DFT results

| formula | symmetry | theory | formation energy from the elements [eV/atom] |
|---|---|---|---|
| SrGd$_{2}$O$_{4}$ | Fd$\bar{3}$m, cubic | DFT (r2SCAN) | -3.48 |
| Y$_{3}$CuSiSe$_{7}$ | P6$_{3}$, hexagonal | DFT (r2SCAN) | -1.53 |